Simulation summary

- Na$_5$InO$_4$ (space group Pmmn): HSE06 E$_f$ -1.41 eV/atom
- ordered Sr$_{0.5}$Ca$_{0.5}$O$_2$ (space group C2): r2SCAN E$_f$ -2.12 eV/atom
- Sr$_3$Ge$_2$N$_2$ (space group P2$_1$/m): r2SCAN E$_f$ -0.81 eV/atom
- SrC$_4$O$_4$ (strontium squarate) (space group I4/mcm): r2SCAN+rVV10 E$_f$ -1.29 eV/atom
- Ta$_2$Pt$_3$Se$_8$ (space group Pbam): r2SCAN E$_f$ -0.74 eV/atom
- Ba$_4$Ce$_2$In$_2$O$_{11}$ (space group Pm): r2SCAN E$_f$ -2.89 eV/atom
- MgIn5S8 (space group F-43m): r2SCAN E$_f$ -0.86 eV/atom
- MgMnF$_6$ (space group R$\bar{3}$): r2SCAN+U E$_f$ -3.05 eV/atom